Calculated properties

With PBEsol, we obtain for Mn2O4V in C2/m (on the lattice of Zn2VO4) a lowest Γ-point phonon frequency excluding acoustic modes (imaginary reported as negative) of 72.33 cm-1.
With PET-OMat-S (machine-learned potential), we obtain for alpha-Cr2Zr a lowest Γ-point phonon frequency excluding acoustic modes (imaginary reported as negative) of 181.5 cm-1.
Calculations on Cd2MgO3 in Immm with r²SCAN yield a V/N of 12.0 Å^3/atom.
Calculations on BGaP2 in P-4m2 (-1% uniaxial strain along [001]) with WC yield an E_strain of 0.931 meV/atom and a uniaxial stress (+ tensile, − compressive) of -1.848 GPa.
With OFR2, we obtain for AgYAl in P63/mmc a computed energy band gap of 0.00 eV.
With HSE06, we obtain for ScInN2 in R-3m (-0.75% biaxial strain in the (0001) plane) a computed energy band gap of 2.11 eV.
With r²SCAN, we obtain for La4O3Se in Pm-3m a V/N of 20.5 Å^3/atom.
With PBEsol, we obtain for Na2AlGaSe4 in I-4 a maximum zone-centre vibrational frequency of the computational cell of 366.5 cm-1, an enthalpy of mixing ΔH_mix from the I-42d end members NaAlSe2 and NaGaSe2 of 0.474 meV/atom and a hole effective mass m_h* harmonically averaged over directions of 0.507 m_e.
With PBEsol, we obtain for IrW3 in Pm-3n a V/N of 15.3 Å^3/atom.
Calculations on ordered Hf0.25Zr0.75C in Pm-3m with r2SCAN+rVV10 yield a computed energy band gap of 0.00 eV.
With optB88-vdW, we obtain for Mg3O4Sn in P-4m2 (remark: doubtful: the k-points may have missed a band edge, or a crossing of bands) a computed energy band gap of 0.62 eV.
With evGW@r2SCAN, we obtain for Na2LiO3 in Cm a computed E_g^dir of 6.107 eV.